First-principles data

Ag2MgSiSe3S in Cm, S vacancy by r2SCAN with HSE06 band edges → free-to-bound emission linewidth at 300 K (electron capture in charge state +2) 0.41 eV
anatase (titanium dioxide), interstitial manganese by r2SCAN with HSE06 band edges (remark: further charges may be stable) → free-to-bound emission linewidth at 300 K (electron capture in charge state +4) 0.70 eV
cubic Na3SbO3 in No. 217, cerium dopant on a sodium site by r2SCAN with HSE06 band edges → free-to-bound emission linewidth at 300 K (hole capture in charge state +1) 0.41 eV
trirutile-type magnesium tantalate, oxygen-site vacancy, site 8j at 0.3 0.3 0.32 by r2SCAN with HSE06 band edges (remark: further charges may be stable) → free-to-bound emission linewidth at 300 K (hole capture in charge state +1) 0.68 eV
alpha-silicon nitride in No. 159, chromium dopant on a silicon site, site 6c at 0.08 0.51 0 by r2SCAN with HSE06 band edges → free-to-bound emission linewidth at 300 K (hole capture in charge state -1) 0.67 eV
orthorhombic ordered Sr2.5Ca0.5AlO4F in No. 42, lithium dopant on a calcium site by r2SCAN with HSE06 band edges (remark: further charges may be stable) → free-to-bound emission linewidth at 300 K (electron capture in charge state 0) 0.74 eV
trigonal BaNbSbO6 in No. 163, interstitial hydrogen by r2SCAN with HSE06 band edges (remark: further charges may be stable) → free-to-bound emission linewidth at 300 K (hole capture in charge state 0) 0.54 eV
delafossite YCuO2 in No. 166, magnesium dopant on an yttrium site by r2SCAN with HSE06 band edges (remark: further charges may be stable) → free-to-bound emission linewidth at 300 K (electron capture in charge state 0) 0.47 eV
MgMoN2 in P63/mmc, N vacancy by r2SCAN with HSE06 band edges → free-to-bound emission linewidth at 300 K (hole capture in charge state -1) 0.26 eV
wurtzite BeO in P63mc, Li on Be's site by DFT-HSE06 (remark: further charges may be stable) → free-to-bound emission linewidth at 300 K (electron capture in charge state 0) 0.89 eV
sphalerite zinc telluride, titanium dopant on a zinc site by DD-RSH-CAM → free-to-bound emission linewidth at 300 K (electron capture in charge state +1) 0.28 eV
cubic Ba2PtZrO6 in No. 225, oxygen-site vacancy by r2SCAN with HSE06 band edges (remark: further charges may be stable) → free-to-bound emission linewidth at 300 K (electron capture in charge state +1) 0.57 eV
wolframite-type gallium tantalate in No. 13, tantalum-site vacancy by r2SCAN with HSE06 band edges (remark: further charges may be stable) → free-to-bound emission linewidth at 300 K (electron capture in charge state -4) 0.76 eV
CaAl2O4 in P21/m, interstitial Ca by r2SCAN with HSE06 band edges (remark: further charges may be stable) → free-to-bound emission linewidth at 300 K (hole capture in charge state +1) 0.60 eV
Ca3InP3 in Pnma, P on In's site by r2SCAN with HSE06 band edges (remark: further charges may be stable) → free-to-bound emission linewidth at 300 K (electron capture in charge state +2) 0.33 eV
ZnGeAsP in Cc, As vacancy by r2SCAN with HSE06 band edges (remark: further charges may be stable) → free-to-bound emission linewidth at 300 K (electron capture in charge state 0) 0.25 eV